Computed values

BaSn(PO4)2 (space group P-3, trigonal) / HSE06 / ion-clamped dielectric constant 2.79 / index of refraction 1.67 / linear birefringence 0.017 / electronic zero-frequency reflectivity R(0) 0.063 / electronic contribution to the polarizability 14.6 Å³ per formula unit